DFT results

We ran r2SCAN meta-GGA on Pd₃Sn₂Te₂ (P2₁/c) and found that its plasma energy is 2.83 eV, its RMS Fermi velocity is 4.40 ×10⁵ m/s, its ρ0 × λ is 29.5 ×10⁻¹⁶ Ω m², its ωp,min is 2.39 eV, its Drude plasma energy (maximum over directions) is 3.13 eV and its ρλ product along the best axis is 25.7 ×10⁻¹⁶ Ω m².